- uncovered (110) face of molybdenum, surface Mo atom (bonded to 10 Mo, and to 2 Cl of the adsorbate; 0.1 Å above the adsorbate-free surface's top heavy atom) beside reacted SiCl2 (split into Si (on Mo) and 2 × Cl (on Mo)), surface concentration Γ = 0.89 nm⁻²: r2SCAN+rVV10 (remark: other products may be lower) minimum bond distance r$_{min}$(Mo–Mo) 2.72 Å, longest Mo-Mo bond distance 3.14 Å, shortest Mo–Cl_ads bond distance 2.59 Å, max. Mo-Cl bond length (substrate-adsorbate) 2.60 Å